When neutral antisite Se on the S sublattice in a sheet of HfSSe (supercell of 36 atoms) is calculated with PBE, the thickness t measured between outermost atomic centres is 3.248 Å, the mean outward NN displacement Δr around the defect is 0.015 Å and the largest displacement of a host atom is 0.024 Å. We ran PBE on Ga2Co6NbHfTa2 [P3m1] and found that its average volume per atom is 13.6 Å^3/atom. When ordered Sc0.5In0.5N [R-3m] is calculated with r²SCAN+D3(BJ), the bulk modulus K is 205 GPa. We ran RPBE on a (0001)-oriented Ru3Fe surface [P6_3/mmc] (10.4 Å thick layer) (remark: doubtful) and found that its electronic density of states near the Fermi level (within about 0.2 eV) is 1.329 states/eV per atom. We ran LDA on In4Se3S [P3m1] and found that its calculated electronic gap between occupied and empty levels is 0.199 eV. When ordered CdTe0.375Se0.625 [Cm] is calculated with bond-order (force field), the excess enthalpy over a mechanical mixture of P63mc CdTe and P63mc CdSe is 5.724 meV/atom. When a (10-11)-oriented ilmenite lithium niobate surface (17.3 Å thick layer) is calculated with rev-vdW-DF2, the E_vac − E_VBM is 7.70 eV. When a (0001)-oriented AuMg3 surface [P6_3/mmc] (12.8 Å thick layer) is calculated with PBE, the specific surface energy is 0.87 J/m2.